Crystal; Symmetry; Case; Theory; Remark; Result
MoO2Cl2 adsorbed on bare AlN(10-10); -; coverage 1.08 per nm², reacted: split into MoO2Cl (on Al and N) and Cl (on Al), 1 Mo-Cl bond opened; RPBE-D3//r2SCAN+rVV10; "not checked against measurements; other products may be lower"; ΔE_ads, reactive, from the gas phase (exothermic < 0) -4.45 eV
CCHCHCHCHC* → 2 CHCHC* on Ir(111); -; -; harmonic transition-state theory on optB88-vdW//rev-vdW-DF2; the same calculation in rev-vdW-DF2 missed its lab check on barriers; "log10 of the forward rate coefficient in s⁻¹ at 200 °C -3.3; log10 of the forward rate coefficient in s⁻¹ at 300 °C -0.3; log10 of the forward rate coefficient in s⁻¹ at 400 °C 1.8; log10 k_b (s⁻¹ per site, unit coverages) at 300 °C 3.8"
monoclinic (P21/c) ZrO2 with Gd on 6.25% of the cation sites and compensating vacancies on 1.56% of the O sites; -; clamped to the polar phase's (001) plane at -3% biaxial strain, in its own lowest orientation, one quasi-random Zr30Gd2O63 cell; r2SCAN meta-GGA; "not checked against measurements; the monoclinic phase is strongly distorted"; energy above the polar Pca2_1 film -22.7 meV per formula unit
InGaZnO4 in a low-density amorphous state at 4.75 g/cm³; -; "In atom (bonded to 5 O; 3.22 Å from the defect) at interstitial H (charge -1; as H on metal; nearest metals Ga at 1.7 Å, In at 2.0 Å, In at 2.4 Å, In at 3.2 Å and Ga at 3.4 Å)"; LAK on r2SCAN geometries; "such values missed their lab check, which had only other elements; a learned potential made the glass; usually not the lowest form at this charge"; QCC C_Q for In-115 -100 MHz
gas-phase reaction BMe3(AsH3) → BMe3 + AsH3; -; -; PBE0-D3(BJ); a ligand is only loosely held; "initial-state B-As bond length for the ligand that is lost 3.572 angstrom; sum of Wiberg-Mayer bond orders to the leaving ligand 0.02; net charge on the dissociating ligand in the undissociated reactant from Bader analysis 0.01 e; electronic bond dissociation energy without fragment relaxation 10 kJ/mol"
alpha-quartz SiO2; P3221; C on Si's site next to a vacancy of O, charge -2; r2SCAN meta-GGA; "such values missed their lab check; the frozen core may make Si's shifts 10 to 20% too large"; "ΔE_B(Si 2p) w.r.t. perfect bulk (initial-state approx., 1 atom, 1.8 Å from defect center) -2.61 eV; ΔE_B(Si 2p) w.r.t. perfect bulk (initial-state approx., 1 atom, 2.9 Å from defect center) -1.63 eV; ΔE_B(Si 2p) w.r.t. perfect bulk (initial-state approx., 1 atom, 3.1 Å from defect center) -1.57 eV; ΔE_B(Si 2p) w.r.t. perfect bulk (initial-state approx., 1 atom, 3.8 Å from defect center) -3.15 eV; ΔE_B(Si 2p) w.r.t. perfect bulk (initial-state approx., 1 atom, 4.0 Å from defect center) -1.35 eV"
the gas-phase reaction Sn(NEtMe)4 + NH3 → Sn(NH2)(NEtMe)3 + HNEtMe; -; -; ωB97M(2)//PBE0-D3(BJ); "not checked against measurements; the barrier from the reactants' complex may be much higher"; one-step activation enthalpy at 298 K relative to the separated reactants 38.7 kJ/mol
Rh(111) (clean surface); -; C atom (bonded to 3 H and Al, and to Rh of the surface) of intact adsorbed AlMe2(OiPr), adsorbate coverage of 1.01 per nm²; PBEsol ΔSCF on r2SCAN+rVV10 geometries; "its lab check passed, but had no case like this; partly dissociated, with a bond stretched by over 18%; at best metastable, as a reacted form is lower"; C 1s core-level binding energy relative to E_F (calibrated against one experimental peak) 283.67 eV
tetragonal SnO; -; Au substituting for Sn, Δμ_i = 0 for all elements, relative to the elemental phases; HSE06 hybrid DFT; "an unsure finite-size correction; not checked against measurements"; "midgap formation energy 2.14 eV; equilibrium charge state for a mid-gap Fermi level -1 e; ΔE_f(q = -1) with the Fermi energy at the VBM 2.31 eV"
reaction Ru(EtCp)(dmpd)* → Ru(cyclo[C(CHCH3)CHCHCHCH])(dmpd)* + H* on Ru(0001) precovered with 7.5 O per nm²; -; 1.59 nm² cell, dmpd: 2,4-dimethylpentadienyl; harmonic transition-state theory on rev-vdW-DF2; "this method missed its lab check on clean surfaces' barriers; the barrier may be too high, as the path starts above the reactants' lowest state; may be too fast, as any rise to the separated fragments isn't counted"; "log10 of the forward rate coefficient in s⁻¹ at 200 °C 5.4; log10 of the forward rate coefficient in s⁻¹ at 300 °C 6.7; log10 of the forward rate coefficient in s⁻¹ at 400 °C 7.7"
surface reaction Al(CH3)2Cl2* + Ti(CH3)Cl2* → Ti(CH3)2Cl2* + Al(CH3)Cl2* on the Al-terminated γ-TiAl(110) surface; -; -; rev-vdW-DF2; "this method missed its lab check; only an estimate, as no saddle converged"; transition-state energy relative to the separately adsorbed reactants 0.78 eV
hydrogenated amorphous silicon carbonitride (a-SiCN:H, 21 at.% H, Si46N32C26H28 cell); -; reaction Si-H + H2O → Si-OH + H2 of one molecule with one Si-H bond, for a representative 1.49 Å bond between the Si under attack (bound to 1 H, 1 N, 2 C) and the leaving-group H (bound to 1 Si); PBE0-D3(BJ) on r2SCAN+rVV10 geometries; "the same calculation in r2SCAN+rVV10 missed its lab check on reaction energies; the glass is a bond-switching model; other bonds change too; this glass's gap and easiest reactions may be those of defects"; overall reaction energy from the separated molecule and glass to the reacted glass and gaseous by-product (negative if exothermic) -0.81 eV
clean (001) surface of C54-type TiSi2; -; "reaction Ru(chd)(CO)3 → Ru(chd)(CO)2* + CO* (with further changes of bonds; Ru(chd)(CO)3 = tricarbonyl(1,3-cyclohexadiene)ruthenium), cell footprint 1.57 nm²"; optB88-vdW//r2SCAN+rVV10; "r2SCAN+rVV10 missed its lab check on barriers; other bonds change too; the slab has a lower form"; transition-state level, with the zero of energy at the separated reactants -2.18 eV
Cu(111) (clean surface); -; "C atom (bonded to H, 2 C and Mg; one of 4 alike) of intact adsorbed MgCp2, adsorbate coverage of 1.14 per nm²"; r2SCAN+rVV10; "partly dissociated, with a bond stretched by over 18%; at best metastable, as a reacted form is lower"; "bond distance R(C–H) 1.08 angstrom; minimum C–C bond length 1.40 angstrom; d_max(C–C) 1.44 angstrom; bond distance R(C–Mg) 2.32 angstrom; height above the topmost non-hydrogen atom of the adsorbate-free surface 3.8 angstrom"
(2×1)-reconstructed Si(100) surface with each dimer atom capped by one H; -; "F atom (in F2S; bonded to S; one of 2 alike) of reacted SF4 (split into F2S (on Si) and 2 × F (on Si)), adsorbate coverage of 0.85 per nm²"; r2SCAN ΔSCF on r2SCAN+rVV10 geometries; "not checked against measurements; other products may be lower"; "shift in fluorine 1s binding energy from the average for nonequivalent fluorine atoms bonded to sulfur in SF4 vapor -4.66 eV; initial-state part of the F 1s shift (relative to F bonded to S in gaseous SF4, the mean over its unlike such atoms) -1.36 eV; final-state (screening) part of the F 1s shift (relative to F bonded to S in gaseous SF4, the mean over its unlike such atoms) -3.30 eV"
N on O's site in amorphous In-Zn oxide (In:Zn = 1:1); -; at an O site originally bonded to Zn at 1.93 Å, In at 2.11 Å, In at 2.13 Å, In at 2.62 Å; DD-PBE0; "a learned potential made the glass; not checked against measurements, and a related check on crystals missed; a single hole may be bound too weakly; one site in one model"; correlation energy U 0.04 eV
an isolated pair of neutral He and Pd atoms; -; lowest electronic state found, relative to the separate atoms; scalar-relativistic LDA; not checked against measurements; "interatomic potential energy U(r) at r = 0.3 Å 809.8 eV; interatomic potential energy U(r) at r = 0.35 Å 560.8 eV; interatomic potential energy U(r) at r = 0.4 Å 393.8 eV; interatomic potential energy U(r) at r = 0.45 Å 280.7 eV; interatomic potential energy U(r) at r = 0.5 Å 203.2 eV; interatomic potential energy U(r) at r = 0.6 Å 111.5 eV"
Mo; Im-3m, #229; freestanding 0.63-nm-thick (100)-oriented thin film, thickness: 4 atomic layers, adsorbate: Cl (ordered, top side only), coverage: 10.1 atoms/nm²; RPBE on rescaled r2SCAN geometries; "not checked against measurements; the adsorbed atoms are so close that they probably repel and overlap"; E_ads per Cl atom (vs. ½ Cl2, negative = exothermic, ZPE excluded) -2.34 eV
gas-phase reaction BiH2(NHtBu) → BiH + tBuNH2; -; -; ωB97M-V//PBE0-D3(BJ); "not checked against measurements; the products need a change of spin"; "ΔH^‡(298 K), single step 146.6 kJ/mol; single-step Gibbs free energy barrier at 298 K and 1 bar 147 kJ/mol; single-step Gibbs free energy barrier at 500 K and 1 bar 147 kJ/mol; single-step Gibbs free energy barrier at 700 K and 1 bar 148 kJ/mol"
the reaction N(CH3)2* → CH3NCH2* + H* on Hf/N-terminated HfN(100); -; -; RPBE//rev-vdW-DF2; "the program warned about an electronic state; the barrier may be too low, as DFT didn't follow the whole path"; activation energy (E_a) relative to the adsorbed reactant state 0.99 eV
4H-SiC; P63mc, #186; pair made of N substituting for C and interstitial O, 4H polytype, charge 0, spin 1/2, on the quasi-cubic site of C, about Cs symmetry, nucleus: Si with 1 O at 1.62 Å, 2 C at 1.85 Å and 1 N at 1.95 Å, with the most spin; DD-PBE0 on HSE06 geometries; "this charge is never the stable one; the isotropic part lacks core polarization"; "A_iso(²⁹Si) -263 MHz; anisotropic ²⁹Si hyperfine constant b (A∥ = a + 2b) -29.3 MHz"
CH2CH(ads) → CH2C(ads) + H(ads) on the W(110) surface; -; -; rev-vdW-DF2; not checked against measurements; reaction energy for separately adsorbed reactants and products -0.20 eV
an isolated pair of neutral Na and Ar atoms; -; lowest electronic state found, spin-unrestricted; scalar-relativistic r2SCAN; -; "mean-square total spin ⟨S²⟩ at a distance of 0.125 Å 0.75; mean-square total spin ⟨S²⟩ at a distance of 0.15 Å 0.75; mean-square total spin ⟨S²⟩ at a distance of 0.2 Å 0.75; mean-square total spin ⟨S²⟩ at a distance of 0.25 Å 0.75; mean-square total spin ⟨S²⟩ at a distance of 0.3 Å 1.15; mean-square total spin ⟨S²⟩ at a distance of 0.35 Å 3.76"
gaseous AlCl2(NMe2); -; -; PBE0-D3(BJ); -; "dipole moment 2.26 D; highest occupied molecular orbital (HOMO) energy -6.86 eV; computed HOMO-LUMO energy gap 6.00 eV; zero-point vibrational energy 225.8 kJ/mol; standard entropy S° at 298 K 379 J/(mol K); calculated harmonic wavenumber of the strongest IR absorption band 611 cm⁻¹"
amorphous-phase Ta2O5; -; reaction Ta-O + NH3 → Ta-NH2 + H-O of one molecule with one Ta-O bond, for cleavage of one 2.04 Å bond selected for a low transition-state energy, where the attacked Ta has 6 O neighbors and the departing O has 2 Ta neighbors, with an Ta–O–Ta angle of 159°; r2SCAN on r2SCAN+rVV10 geometries; "barely checked against measurements; a learned potential made the glass; other bonds change too; probably about 0.2 eV too low, to judge by coupled cluster on molecules; the search is unsure in glasses with a metal; the attacked bond doesn't fully break; includes a lasting rearrangement of the glass; a higher saddle may lie on the way"; reaction barrier measured from the free molecule and the empty glass 0.27 eV
unsupported (001) nanosheet comprising 2 cationic layers of orthorhombic Pca21-HfO2; -; polar along c, each face carrying 2 H2O per 26 Å² cell, with 1 H⁺ fewer on the positive face and 1 more on the negative face; HSE06 on r2SCAN+rVV10 geometries; "not checked against measurements; sensitive to the arrangement of H; the k-mesh can miss a band edge"; "ionisation energy E_I on the P+ side 6.72 eV; ionization potential of the negatively polarized surface 6.85 eV; electron affinity E_vac − E_C on the side with positive bound polarization charge 0.79 eV; electron affinity (negative polarization face) 0.91 eV; computed E_gap (counting any surface states) 5.9 eV"
second intermediate in the aqueous cleavage of the Ge-Si bond of Ge(SiH3)(OH)2-SiH3 (a cluster model of SiGe) by water; -; "3 further explicit waters, in pure water, associative path; at this point: with the bond broken and a new group on the center"; B3LYP-D4/C-PCM; -; Ge-Si bond distance (bond to the leaving group) 4.056 angstrom
NiAl; Pm-3m; Si on Ni's site at the antiphase boundary on (110), with a shift of 1/2[1-11], after sliding sideways from the ideal structure; r2SCAN meta-GGA; not checked against measurements; segregation energy at the site closest to the fault plane (negative = bound) -0.735 eV
initially clean α-MoO3(010) surface with 5.4 O atoms per nm² each replaced by 2 F; -; simulation cell with a 1.29 nm² cross-section parallel to the surface; r2SCAN+rVV10; "a rebuilt layer, which a real surface needn't reach; the slab may be too thin"; "mean net Bader charge before modification, lifted surface Mo atoms bonded to 3 added F atoms 2.80 e; mean net Bader charge after modification, lifted surface Mo atoms bonded to 3 added F atoms 2.86 e; average length of the intact Mo–O back bonds before surface modification (lifted surface Mo bonded to 3 added F) 1.965 angstrom; mean d(Mo–O) of intact back bonds after modification (lifted surface Mo bearing 3 added F) 1.976 angstrom"
aqueous cleavage of the B-O bond of B(OH)2-OSi(OH)3 (a cluster model of borosilicate glass) by HF with acetic acid; -; 3 more waters included explicitly, 1 mol dm⁻³ etchant with its components already associated, proceeds associatively; LC-ωPBE-D3(BJ)/SMD//B3LYP-D4; this method missed its lab check; "ΔG‡(25 °C, largest rise from reactants or any earlier minimum) 43.1 kJ/mol; log10 of the per-bond transition state theory rate in s⁻¹ at 25 °C with 1 M preformed etchant complex 5.2"
HF attack on cluster-modeled low-k organosilicate (SiF3-CH3) in water with Si-C bond rupture; -; no further explicit waters, etchant at 1 mol/L, direct path with no adduct; LC-ωPBE-D3(BJ)/SMD//B3LYP-D4; this method missed its lab check; "ΔG‡(25 °C, largest rise from reactants or any earlier minimum) 165.3 kJ/mol; log10 of the Eyring rate constant per bond (s⁻¹) at 25 °C and 1 M etchant -16.2"
HfSiO4; I41/amd, #141; Mn substituting for Hf, most favourable atomic arrangement for each defect charge; r2SCAN meta-GGA; not checked against measurements; "charge-state transition level (-/2-) referenced to the VBM 2.54 eV; pressure dependence of the (-1/-2) level above E_V, d(E_T − E_V)/dP 55 meV/GPa; d(E_C − E_T)/dp, -1/-2 level -30 meV/GPa"